According to PBEsol ΔSCF on r²SCAN geometries, the complex formed by sulfur at the oxygen position and carbon at the oxygen position (S(O)–C(O)) in monoclinic Ga2O3 (charge 0, on the O site with 3 Ga at 1.84 to 1.94 Å, atom: S with 1 C at 1.78 Å and 3 Ga at 2.23 to 2.29 Å, part of the defect) (remark: such values missed their lab check, which had only other elements) has a S 2p BE shift referenced to the sulfur-on-oxygen defect with charge 0 of 1.77 eV.

According to PBEsol ΔSCF on r²SCAN geometries, nitrogen at the sulfur position (N(S)) in zinc-blende ZnS in F-43m, no. 216 (charge -1, atom: S with 4 Zn at 2.32 to 2.42 Å, 3.7 Å from the defect) (remark: such values missed their lab check, which had only other elements) has an EB(S 2p) − EB(S 2p, perfect crystal) of -0.45 eV.

At the PBEsol ΔSCF on r²SCAN geometries level, rhenium at the molybdenum position (Re(Mo)) in molybdenite (MoS2) in P63/mmc, no. 194 (2H polytype, at the measured lattice, charge +1, atom: S with 1 Re at 2.38 Å and 2 Mo at 2.40 Å, 2.4 Å from the defect) (remark: such values missed their lab check, which had only other elements) shows an EB(S 2p) − EB(S 2p, perfect crystal) of 0.68 eV.